First-principles data

1. Ru(0001) surface with a monolayer of hydrogen adsorbed at fcc hollow sites, N atom (in C5H9N2, which has no bond to the surface; bonded to 3 C; one of 2 alike) of reacted 1,3-dimethylimidazol-2-ylidene (turned into C5H9N2 (with H from the slab, with no bond to the surface)), adsorbed at a surface density of 0.99 × 10¹⁴ per cm²: r²SCAN ΔSCF on r²SCAN+rVV10 geometries (remark: not checked against measurements; other products may be lower; a charge-transfer final state, so the main line may lie higher) core-level N 1s binding-energy shift (relative to N bonded to 3 C in gaseous IMe, after adding the adsorbate-free surface's work function) 1.10 eV, final-state (screening) part of the N 1s shift (relative to N bonded to 3 C in gaseous IMe, after adding the adsorbate-free surface's work function) -2.74 eV
2. β-Si3N4(0001) termination carrying 6.0 NH2 + 6.0 NH per nm², N atom (in C2H11AlHfN3; bonded to 2 H and Hf; accepting an H bond from N) of the adsorbed product of the step Hf-N-H* + AlMe3 → Hf-N-AlMe2* + CH4 (earlier: HfCl4 binds at N-H and loses Cl as HCl, then NH3 replaces the grafted group's Cl with NH2, releasing HCl (three times)), adsorbed at a surface density of 0.67 × 10¹⁴ per cm²: HSE06 ΔSCF on r²SCAN+rVV10 geometries (remark: not checked against measurements; the product may have lower forms) core-level N 1s binding-energy shift (relative to N bonded to 3 H in gaseous NH3) -4.81 eV
3. ZrO2(-111) (monoclinic, hydroxylated, bridging OH at 4.5 nm⁻²), N atom (in C6H4N3; bonded to 2 N, and to Zr of the surface) of reacted benzotriazole (split into C6H4N3 (on Zr) and H (on O)), adsorbed at a surface density of 0.75 × 10¹⁴ per cm²: r²SCAN ΔSCF on r²SCAN+rVV10 geometries (remark: not checked against measurements; other products may be lower) core-level N 1s binding-energy shift (relative to N bonded to 2 N in gaseous benzotriazole) -1.14 eV, initial-state part of the N 1s shift (relative to N bonded to 2 N in gaseous benzotriazole) 0.42 eV, final-state (screening) part of the N 1s shift (relative to N bonded to 2 N in gaseous benzotriazole) -1.56 eV
4. low-cristobalite SiO2 (101) facet terminated by single silanols at 4.9/nm², N atom (in C7H13HfN2; bonded to 2 H and Hf; accepting an H bond from O) of the adsorbed product of the step O-Hf(C5H5)(NMe2)2* + NH3 → O-Hf(C5H5)(NH2)(NMe2)* + HNMe2 (earlier: HfCp(NMe2)3 binds at O-H and loses NMe2 as HNMe2), adsorbed at a surface density of 0.61 × 10¹⁴ per cm²: HSE06 ΔSCF on r²SCAN+rVV10 geometries (remark: not checked against measurements; the product may have lower forms) core-level N 1s binding-energy shift (relative to N bonded to 3 H in gaseous NH3) -1.70 eV
5. clean RuAl(110) slab, N atom (bonded to 2 C and Ti, and to Ru of the surface; one of 2 alike) of intact adsorbed Ti(NMe2)4, adsorbed at a surface density of 1.00 × 10¹⁴ per cm²: RPBE ΔSCF on r²SCAN+rVV10 geometries (remark: not checked against measurements) core-level N 1s binding-energy shift (relative to N bonded to 2 C and Ti in gaseous Ti(NMe2)4, after adding the adsorbate-free surface's work function) 0.36 eV
6. amorphous Al2O3 with 7.2 F atoms/nm², N atom (bonded to 3 Si, and to Al of the surface) of intact adsorbed trisilylamine, adsorbed at a surface density of 0.90 × 10¹⁴ per cm²: HSE06 ΔSCF on r²SCAN+rVV10 geometries (remark: not checked against measurements; one small patch, and a learned potential made the glass; the surface is metastable, as it has a lower form) core-level N 1s binding-energy shift (relative to N bonded to 3 Si in gaseous SiH3(NSi2H6)) 1.47 eV
7. InGaZnO4 (amorphous, 6.9 surface OH per nm²), N atom (in C11H24N3Zr; bonded to 2 C and Zr) of reacted ZrCp(NMe2)3 (turned into C11H24N3Zr (with H from the slab, on Ga and O)), adsorbed at a surface density of 0.86 × 10¹⁴ per cm²: HSE06 ΔSCF on r²SCAN+rVV10 geometries (remark: not checked against measurements; one small patch, and a learned potential made the glass; the surface is metastable, as it has a lower form; other products may be lower) core-level N 1s binding-energy shift (relative to N bonded to 2 C and Zr in gaseous ZrCp(NMe2)3) 0.55 eV
8. commensurately strained Al0.25Ga0.75N on (0001) GaN, N atom (bonded to 4 Ga at 1.94 to 1.96 Å; 6.2 Å into the GaN from the interface at the N face (000-1) of GaN) in a stack: r²SCAN ΔSCF on HSE06 geometries (remark: atoms' shifts narrowly missed their lab check; one small model of the interface; the alloy is an ordered stand-in) core-level N 1s binding-energy shift (relative to the mean line inside the GaN) 0.00 eV
9. Mo(110), with half a layer of O in threefold hollows (2×1), N atom (in H3N2; bonded to 2 H and N, and to Mo of the surface) of the adsorbed product of the step N2H4 → NHNH2* + H* (N2H4 dissociates at a bond to H), coverage 0.89 per nm²: RPBE ΔSCF on r²SCAN+rVV10 geometries (remark: not checked against measurements; the product may have lower forms) core-level N 1s binding-energy shift (relative to N bonded to 2 H and N in gaseous N2H4, after adding the adsorbate-free surface's work function) -0.41 eV
10. clean rutile TiO2(110) surface, N atom (in C2H6N; bonded to 2 C, and to Ti of the surface) of the adsorbed product of the step SiMe3(NMe2) → SiMe3* + NMe2*, adsorbed at a surface density of 0.87 × 10¹⁴ per cm²: r²SCAN ΔSCF on r²SCAN+rVV10 geometries (remark: not checked against measurements; the product may have lower forms) core-level N 1s binding-energy shift (relative to N bonded to 2 C and Si in gaseous SiMe3(NMe2)) -0.27 eV, initial-state part of the N 1s shift (relative to N bonded to 2 C and Si in gaseous SiMe3(NMe2)) 1.97 eV, final-state (screening) part of the N 1s shift (relative to N bonded to 2 C and Si in gaseous SiMe3(NMe2)) -2.24 eV
11. bare NiSi(010), in the setting Pnma, whose b is the shortest axis, N atom (in C3H10AlN; bonded to 3 C and Al) of reacted AlH3(NMe3) (split into C3H11AlN (on Ni and Si) and H (on Si)), coverage 0.89 per nm²: PBEsol ΔSCF on r²SCAN+rVV10 geometries (remark: not checked against measurements; the thin slab distorts; the surface is metastable, as it has a lower form; other products may be lower; the hole is probably overscreened in this small cell) core-level N 1s binding-energy shift (relative to N bonded to 3 C and Al in gaseous AlH3(NMe3), after adding the adsorbate-free surface's work function) -0.50 eV
12. GaN(0001), with H on three in four of the top Ga atoms, surface N atom (bonded to 4 Ga; 0.8 Å below the surface's top heavy atom; N-Ga 1.91 to 1.96 Å; one of 3 alike): PBEsol ΔSCF on r²SCAN+rVV10 geometries (remark: its lab check passed, but had no case like this; the slab has an unscreened polarization field; the slab's own field lowers the top's lines by roughly 0.2 eV against the substrate's) core-level N 1s binding-energy shift (relative to the substrate's own line) -0.38 eV
13. hydroxylated m-HfO2(-111) slab with 2.3 singly coordinated and 2.3 bridge-bonded OH groups per nm² of surface, N atom (in C4H12HfN2; bonded to 2 C and Hf) of the adsorbed product of the step O-H* + O-Hf(NMe2)3* → (O)2Hf(NMe2)2* + HNMe2 (earlier: Hf(NMe2)4 binds at O-H and loses NMe2 as HNMe2), adsorbed at a surface density of 0.76 × 10¹⁴ per cm²: r²SCAN ΔSCF on r²SCAN+rVV10 geometries (remark: not checked against measurements; the product may have lower forms) core-level N 1s binding-energy shift (relative to N bonded to 2 C and Hf in gaseous Hf(NMe2)4) -0.34 eV, initial-state part of the N 1s shift (relative to N bonded to 2 C and Hf in gaseous Hf(NMe2)4) 0.56 eV, final-state (screening) part of the N 1s shift (relative to N bonded to 2 C and Hf in gaseous Hf(NMe2)4) -0.90 eV
14. A-La2O3, N_O-H_i associate, charge 0, on the O site with 6 La at 2.73 Å, atom: N with 1 H at 1.02 Å, 6 La at 2.68 to 2.88 Å and 6 O at 3.11 to 3.18 Å, part of the defect: HSE06 ΔSCF on r²SCAN geometries (remark: such values missed their lab check) core-level N 1s binding-energy shift (relative to N on O's site at charge -1) 1.64 eV
15. wurtzite AlN (space group P63mc), Sr_Al defect, charge -1, atom: N with 3 Al at 1.82 Å and 1 Sr at 2.30 Å, 2.3 Å from the defect: HSE06 ΔSCF on r²SCAN geometries (remark: such values missed their lab check) core-level N 1s binding-energy shift (relative to the perfect crystal) -1.63 eV
16. bare Cu(111), N atom (bonded to 2 C, and to Cu of the surface) of intact adsorbed pyridine, coverage 1.14 per nm²: PBEsol ΔSCF on r²SCAN+rVV10 geometries (remark: not checked against measurements) core-level N 1s binding-energy shift (relative to N bonded to 2 C in gaseous pyridine, after adding the adsorbate-free surface's work function) -0.49 eV